When Be2Sc2CO3 (space group P21) is calculated with HSE, the calculated minimum direct energy gap is 0.99 eV.